We ran r²SCAN on Ti$_{3}$Se$_{5}$ in C2/c (uniaxial strain ∥ [010]: +3.6%, transverse dimensions constant) and found that its DOS near E$_{F}$ (about ±0.4 eV) is 0.716 states/eV per atom, its elastic strain energy is 9.408 meV per atom and its axial stress under uniaxial loading (tensile positive) is 4.175 GPa.
When Ta$_{2}$Nb$_{2}$Ru$_{5}$Co in Cm (Cm atomic arrangement with 60% mixed pairs) is calculated with HSE06, the DOS near E$_{F}$ (about ±0.4 eV) is 0.317 states/eV per atom.
We ran PBEsol on V2CrMo3Mn6 in I4mm (at 6 GPa) and found that its DOS near E$_{F}$ (about ±0.4 eV) is 1.060 states/eV per atom.
We ran r²SCAN-L on La$_{4}$PdPt$_{3}$Si$_{4}$ in P1 (Cm ordered phase) and found that its DOS near E$_{F}$ (about ±0.4 eV) is 0.641 states/eV per atom.
When Mg$_{2}$Ge$_{3}$ZnS$_{6}$ in P2/m (under 6 GPa) is calculated with PBEsol, the DOS near E$_{F}$ (about ±0.4 eV) is 0.065 states/eV per atom.
We ran TM on Al3SbAs2 in P-3m1 (P-3m1 order with 17% unlike pairs) and found that its DOS near E$_{F}$ (about ±0.4 eV) is 0.311 states/eV per atom and its ΔE relative to the P-3m1 ordered structure (33% unlike pairs) is 8.248 meV per atom.
We ran PBEsol on Pt$_{2}$NiGe in Fmmm (remark: doubtful: the average over energy may be far from the value at the Fermi level itself, and can even change the other way) and found that its DOS near E$_{F}$ (about ±0.4 eV) is 0.509 states/eV per atom.
We ran LDA on Hf$_{4}$MoGa in P4/mcc (at the lattice parameters of Hf$_{4}$FeGa) and found that its DOS near E$_{F}$ (about ±0.4 eV) is 0.999 states/eV per atom.
When La$_{4}$Zn$_{4}$Al$_{3}$In in Pm is calculated with rev-vdW-DF2, the DOS near E$_{F}$ (about ±0.4 eV) is 0.613 states/eV per atom.
When BaSrMn$_{4}$O$_{6}$ in C2/m is calculated with PBEsol, the DOS near E$_{F}$ (about ±0.4 eV) is 0.388 states/eV per atom, the spin polarization around the Fermi energy is -9.05 % and the maximum spin magnetic moment on a single atom is 3.606 μ_B.
We ran LDA on Mn$_{3}$GaVSe$_{8}$ in R3m and found that its DOS near E$_{F}$ (about ±0.4 eV) is 0.521 states/eV per atom, its spin polarization around the Fermi energy is -39.39 % and its maximum spin magnetic moment on a single atom is 1.893 μ_B.
We ran PBEsol on Mn$_{3}$Pd$_{5}$ in P4/mmm (spin polarization neglected) and found that its DOS near E$_{F}$ (about ±0.4 eV) is 1.639 states/eV per atom and its E − E$_{FM}$ (FM-initialized reference) is 664.6 meV per Mn atom.
We ran r²SCAN on CoNiAl$_{12}$ in P-1 (uniaxial [001] strain of +2.4%) and found that its DOS near E$_{F}$ (about ±0.4 eV) is 0.376 states/eV per atom.
When La$_{12}$PdAuIn$_{4}$ in P-62m ((0001) in-plane biaxial strain of -1.5%) is calculated with r²SCAN, the DOS near E$_{F}$ (about ±0.4 eV) is 1.178 states/eV per atom and the half-trace of the in-plane stress tensor (compression negative) is -0.720 GPa.
We ran OFR2 on TaSnSi$_{6}$C$_{4}$Ge$_{4}$ in Amm2 and found that its DOS near E$_{F}$ (about ±0.4 eV) is 0.296 states/eV per atom.
When MoVPt2Te8 in P2 is calculated with r²SCAN+rVV10 (remark: doubtful), the DOS near E$_{F}$ (about ±0.4 eV) is 0.332 states/eV per atom, the spin polarization around the Fermi energy is -6.21 % and the maximum spin magnetic moment on a single atom is 1.759 μ_B.
When Ca$_{3}$Ni$_{8}$In in R3m (under 15 GPa) is calculated with SG4, the DOS near E$_{F}$ (about ±0.4 eV) is 0.745 states/eV per atom.
When Nb4WSe10 in R3m is calculated with r²SCAN, the DOS near E$_{F}$ (about ±0.4 eV) is 0.580 states/eV per atom.
When mawsonite Cu$_{6}$Fe$_{2}$SnS$_{8}$ ((001) in-plane biaxial strain of +3%) is calculated with PBEsol (remark: not the ground state), the DOS near E$_{F}$ (about ±0.4 eV) is 0.471 states/eV per atom, the spin polarization around the Fermi energy is 21.33 %, the maximum spin magnetic moment on a single atom is 2.066 μ_B, the elastic strain energy is 10.27 meV per atom and the half-trace of the in-plane stress tensor (compression negative) is 3.128 GPa.
We ran r²SCAN on Ni$_{4}$CuAgIn$_{6}$ in P2/m and found that its DOS near E$_{F}$ (about ±0.4 eV) is 0.434 states/eV per atom.
When YScAlIn$_{3}$Te$_{6}$ in C2 (C2 atomic arrangement with 40% mixed pairs) is calculated with BEEF-vdW, the DOS near E$_{F}$ (about ±0.4 eV) is 0.210 states/eV per atom.
When Ni2N in Pbcn (on the lattice of Mn2N) is calculated with PBEsol, the DOS near E$_{F}$ (about ±0.4 eV) is 0.922 states/eV per atom.
We ran PBEsol on Pd$_{5}$Al in Pmmn and found that its DOS near E$_{F}$ (about ±0.4 eV) is 0.867 states/eV per atom, its Voigt–Reuss–Hill shear modulus is 51.14 GPa, its aggregate Young's modulus Y (VRH) is 141.2 GPa, its Poisson's ratio (Voigt–Reuss–Hill average) is 0.380, its polycrystalline longitudinal sound velocity is 4.955 km/s and its polycrystalline transverse sound velocity is 2.177 km/s.
When SrCu2AsF8 in P-1 is calculated with r²SCAN (remark: doubtful: the average over energy may be far from the value at the Fermi level itself, and can even change the other way), the DOS near E$_{F}$ (about ±0.4 eV) is 0.220 states/eV per atom.